Formula; System; Functional; Remark; O–B stretching force constant for the nearest B atom [eV/Å²]; O–P stretching force constant for the nearest P atom [eV/Å²]; Bond-stretching force constant between oxygen and its 2nd closest phosphorus atom [eV/Å²]; Bond-stretching force constant between oxygen and its 2nd closest boron atom [eV/Å²]; Spring constant for stretching between oxygen and the 3rd closest phosphorus atom [eV/Å²]
c-boron monophosphide; interstitial O atom, charge state q = 0; r2SCAN; rough, as an atom is too loosely held to be harmonic; 27.1; 37.1; 4.2; 4.1; 4.0